Computed values

At the DFT-r2SCAN level, the orthorhombic Mg<sub>2</sub>CdAs<sub>2</sub>(101) surface [Ibca] shows a γ<sub>surf</sub> of 0.65 J/m^2. At the DFT-r2SCAN level, the tetragonal ZnTiN<sub>2</sub>(112) surface [P-4m2] shows a γ<sub>surf</sub> of 1.80 J/m^2. At the DFT-r2SCAN level, the orthorhombic CoSb<sub>2</sub>(010) surface [P2<sub>1</sub>2<sub>1</sub>2] (no spin) shows a γ<sub>surf</sub> of 1.03 J/m^2. According to DFT-r2SCAN, the orthorhombic Hf<sub>5</sub>B<sub>6</sub>(010) surface [Cmmm] has a γ<sub>surf</sub> of 1.98 J/m^2. According to DFT-r2SCAN, the (001) surface of Fe6AlGe [P4/mmm] has a γ<sub>surf</sub> of 2.06 J/m^2. According to DFT-r2SCAN, the monoclinic Mg<sub>8</sub>Zn<sub>3</sub>GaSe<sub>12</sub>(40-1) surface [Cm] (remark: may be polar) has a γ<sub>surf</sub> of 0.53 J/m^2. According to DFT-r2SCAN, the cubic La<sub>4</sub>Rh<sub>7</sub>Ga<sub>6</sub>(211) surface [Im-3m] (remark: perhaps lowered by a distortion) has a γ<sub>surf</sub> of 1.19 J/m^2. According to DFT-r2SCAN, the trigonal NaMgHf<sub>2</sub>AuB<sub>5</sub>(0001) surface [P-3m1] has a γ<sub>surf</sub> of 0.37 J/m^2. According to DFT-PBEsol, the (101) surface of La4YON4 [C2/m] has a γ<sub>surf</sub> of 0.79 J/m^2. At the DFT-r2SCAN level, the orthorhombic HfGeSi(001) surface [Cmcm] shows a γ<sub>surf</sub> of 1.27 J/m^2. At the r2SCAN+rVV10 level, the cubic InCl(211) surface [Pm-3m] (remark: perhaps lowered by a distortion) shows a γ<sub>surf</sub> of 0.22 J/m^2. At the r2SCAN+rVV10 level, the tetragonal K<sub>3</sub>In<sub>2</sub>AlTe<sub>6</sub>(110) surface [I4/mcm] shows a γ<sub>surf</sub> of 0.30 J/m^2. At the r2SCAN+rVV10 level, the orthorhombic Ba<sub>2</sub>BiInS<sub>5</sub>(100) surface [Pnma] shows a γ<sub>surf</sub> of 0.45 J/m^2. At the DFT-r2SCAN level, the tetragonal ScCo<sub>2</sub>B<sub>2</sub>(001) surface [I4/mmm] (another cut, no spin) shows a γ<sub>surf</sub> of 2.36 J/m^2. According to r2SCAN+rVV10, the hexagonal Cd(SH)Br(20-21) surface [P6<sub>3</sub>mc] has a γ<sub>surf</sub> of 0.32 J/m^2. According to r2SCAN+rVV10, the trigonal Na<sub>6</sub>SeS<sub>5</sub>(10-10) surface [P31m] has a γ<sub>surf</sub> of 0.55 J/m^2. At the DFT-PBEsol level, the trigonal AlNbTe<sub>2</sub>(10-10) surface [P-3m1] (remark: perhaps lowered by a distortion) shows a γ<sub>surf</sub> of 0.28 J/m^2. At the DFT-r2SCAN level, the (211) surface of FeCoP [F-43m] shows a γ<sub>surf</sub> of 1.91 J/m^2. At the r2SCAN+rVV10 level, the monoclinic Ir<sub>4</sub>Si<sub>3</sub>As<sub>2</sub>Te<sub>3</sub>(010) surface [Pc] shows a γ<sub>surf</sub> of 1.86 J/m^2. At the r2SCAN+rVV10 level, the rhombohedral BaB<sub>2</sub>O<sub>4</sub>(10-17) surface [R-3] shows a γ<sub>surf</sub> of 0.56 J/m^2. At the r2SCAN+rVV10 level, the (110) surface of LiBiMgO4 [P4122] shows a γ<sub>surf</sub> of 1.15 J/m^2. At the DFT-r2SCAN level, the orthorhombic Li<sub>4</sub>Ir<sub>3</sub>Al<sub>5</sub>(132) surface [Imm2] shows a γ<sub>surf</sub> of 1.45 J/m^2. According to DFT-r2SCAN, the tetragonal FeAl<sub>3</sub>Sb<sub>4</sub>(102) surface [P-4m2] (remark: may be polar) has a γ<sub>surf</sub> of 0.64 J/m^2. According to DFT-r2SCAN, the triclinic BiNb<sub>7</sub>Mo<sub>4</sub>O<sub>32</sub>(100) surface [P1] (remark: may be polar) has a γ<sub>surf</sub> of 0.68 J/m^2.